{"compound": "α-cristobalite SiO2 (101) with silanol number αOH = 4.9 nm⁻² (single silanols)", "system": "surface O atom (bonded to Si, and to Hf of the adsorbate; 0.3 Å below the adsorbate-free surface's top heavy atom) beside the adsorbed product of the step O-H* + Hf(MeCp)2Me(OMe) → O-Hf(MeCp)Me(OMe)* + MeCpH, adsorbate coverage of 0.61 per nm²", "method": "r2SCAN on r2SCAN+rVV10 geometries", "remark": "the product may have lower forms", "Bader charge of O (ground state) [e]": -1.47, "Bader charge of O (with the core hole, counting its charge) [e]": -0.83}